Simulation summary

1. Sr2Au2BiSb (space group P-4m2): MGGAC electronic DOS in a window of about ±0.4 eV centered on the Fermi energy 0.065 states/eV per atom
2. Sr<sub>2</sub>MgAlIn<sub>2</sub> (space group P1, no. 1): HISS electronic DOS in a window of about ±0.4 eV centered on the Fermi energy 0.336 states/eV per atom